DFT results

hybrid DFT (HSE06) predicts that Cd_Sn in rutile tin dioxide (P42/mnm, No. 136) (charge +1, spin 3/2, about C1 symmetry, nucleus: Cd with 6 O at 2.11 to 2.31 Å, part of the defect, 2.3 Å from the atom with the most spin) (remark: the isotropic part lacks core polarization) has a ¹¹¹Cd isotropic hyperfine coupling constant of 238 MHz and a b(¹¹¹Cd) [A∥ = a + 2b] of 21.2 MHz.

r2SCAN on HSE06 geometries gives Cd_Ga–F_i in wurtzite gallium nitride (charge -1, spin 1/2, about C1 symmetry, nucleus: Cd with 4 N at 2.15 to 2.52 Å and 1 F at 2.37 Å, part of the defect, 2.52 Å from the atom with the most spin) (remark: the isotropic part lacks core polarization) a ¹¹¹Cd isotropic hyperfine coupling constant of 212 MHz and a b(¹¹¹Cd) [A∥ = a + 2b] of -21.1 MHz.

hybrid DFT (HSE06) predicts that Cd_Ga in β-gallium oxide (C2/m, No. 12) (charge 0, spin 1/2, on the Ga site with 6 O at a mean 2.00 Å, about C1 symmetry, nucleus: Cd with 6 O at 2.11 to 2.26 Å, part of the defect, 2.17 Å from the atom with the most spin) (remark: the isotropic part lacks core polarization) has a ¹¹¹Cd isotropic hyperfine coupling constant of 435 MHz and a b(¹¹¹Cd) [A∥ = a + 2b] of -55.9 MHz.

PBEsol on HSE06 geometries predicts that Cd_Si in alpha-quartz silica (P3221, No. 154) (charge +2, spin 2, about C2 symmetry, nucleus: Cd with 4 O at 2.12 to 2.13 Å, part of the defect, 2.12 Å from the atom with the most spin) (remark: a lower, rearranged state exists; the ground state is unsure; the isotropic part lacks core polarization) has a ¹¹¹Cd isotropic hyperfine coupling constant of 121 MHz and a b(¹¹¹Cd) [A∥ = a + 2b] of 4.94 MHz.

r2SCAN on HSE06 geometries predicts that Cd_Si in 4H-silicon carbide (4H polytype, charge 0, spin 1, on the hexagonal site of Si, about Cs symmetry, nucleus: Cd with 4 C at 2.11 to 2.20 Å, part of the defect, 2.18 Å from the atom with the most spin) (remark: the isotropic part lacks core polarization) has a ¹¹¹Cd isotropic hyperfine coupling constant of 275 MHz and a b(¹¹¹Cd) [A∥ = a + 2b] of 39.0 MHz.